DFT results

| formula | space group | case | method | DOS near E$_{F}$ (about ±0.2 eV) [states/eV per atom] |
|---|---|---|---|---|
| YAlC | Cmcm | (110) surface, 6.5 Å film | HISS | 0.156 |